Calculated properties

Within r2SCAN+rVV10, hexagonal GaN(101̄0)/tetragonal Zr₃GeO₈(001) is found to have a work per unit area to separate the interface into two free surfaces of 1.44 J/m², a minimum interfacial distance of 1.92 Å and an interfacial dipole energy of -0.22 eV.